Calculated properties

Ag<sub>2</sub>LaO<sub>4</sub> in I4<sub>1</sub>/a, No. 88 by r²SCAN -> density 7.216 g/cm³, mean distance to the nearest neighbour 2.128 Å, lattice constant a 6.086 Å, lattice constant c 10.40 Å, mean distance from the Ag site to its 4 nearest neighbours 2.070 Å
Hf5RhNi4 in P4/mmm by MACE-MPA-0 (machine-learned potential) (remark: without LO-TO splitting) -> highest zone-center phonon 134 cm⁻¹
LiZr<sub>4</sub> in C2/m, No. 12 by PET-OMAD-S (machine-learned potential) (remark: without LO-TO splitting) -> highest zone-center phonon 409 cm⁻¹
CaLaY2Te4 in P2/m by r²SCAN -> density of states within about 0.2 eV of the Fermi level 0.526 states/eV per atom
CCl<sub>3</sub>F<sub>3</sub>Si in C2/m, No. 12, pressurized to 3 GPa by LDA -> electron effective mass 1.58 electron masses
SnSi<sub>3</sub>CGe<sub>3</sub> in P3m1, No. 156 by PET-OMAD-S (machine-learned potential) -> formation energy 0.20 eV per atom
HfSnMo2O10 in P-1 by DD-RSH-CAM -> calculated band gap 5.87 eV
SrCaIr3Rh in R-3m, R-3m order with 75% unlike pairs by mBEEF (remark: doubtful: it includes the strain energy of another functional's geometry) -> energy relative to the R3m order -0.900 meV/atom